Computed values

* Ti3MoCu2 (space group P4/mmm): EAM (force field) (remark: doubtful: it relaxed to a cell whose proportions differ from the given one's by over 8%) VRH shear modulus G 52.72 GPa, VRH Young's modulus 139.0 GPa, stiffness matrix element C11 168.7 GPa, stiffness matrix element C12 108.0 GPa, stiffness matrix element C13 109.7 GPa, stiffness matrix element C33 153.6 GPa
* Pt9CuSn2 (space group P4/mmm): r²SCAN D(E) averaged from about 0.4 eV below to about 0.4 eV above EF 0.721 states/eV per atom
* NbPt6Sn (space group P4/mmm), neutral Sn vacancy, 32-atom cell, from the pure elements: HSE06 (remark: doubtful: it includes the strain energy of another functional's geometry) ΔEf 1.2 eV
* MoSiC2 (space group P-4m2), neutral Si-on-Mo antisite, 32-atom cell: r²SCAN D(E) averaged from about 0.4 eV below to about 0.4 eV above EF 0.595 states/eV per atom
* Sc2SiTe (10-10) surface (space group R-3m), 4.5 Å film: LDA computed E_gap 0.0 eV
* CoNi2Al4 (space group C2/m), (100) surface, 13.1 Å film: WC (remark: doubtful: it includes the strain energy of another functional's geometry) E_surf 1.8 J/m2
* Ba2CuGa3Ge4 (space group P-4m2): PBEsol a 4.594 angstrom, lattice parameter c 10.11 angstrom
* ScGa2Al3N6 (space group P3m1), S substituting for N (site 4 of 6), 1 in 18: r2SCAN+rVV10 ΔE_sub 2.8 eV
* Ag2Nb2Se5S (space group Amm2): PET-OMAD-S (machine-learned potential) shear sound speed (polycrystalline) 1.987 km/s, Debye temperature ΘD from the average sound velocity 245.4 K
* Ti6PtTe2 (space group P-62m): r²SCAN a 7.251 angstrom, lattice parameter c 3.572 angstrom, density 7.530 g/cc, mean nearest-neighbour (NN) spacing 2.691 angstrom, smallest interatomic separation 2.544 angstrom
* Cr3B2 (1 0 1) surface (space group P4/mbm), 5.1 Å film: LDA (remark: doubtful: it includes the strain energy of another functional's geometry) E_surf 4.4 J/m2
* Mg5Au3 (space group I4/mcm): PBEsol (remark: without LO-TO splitting) highest-frequency Γ mode without LO–TO splitting 435 cm⁻¹